Computed values

Task: estimate the r2SCAN result for a Se_O center in ordered Hf0.5Zr0.5O2 [P-1, triclinic] (chemically ordered alloy, 2i lattice site, neighbour shell of 1 Hf, 2 Zr and 1 O with mean radius 2.20 Å).
Answer: nearest-neighbour Se–Hf distance, charge state 0 2.45 Å and distance of the Se atom from the lattice site, charge 0 0.83 Å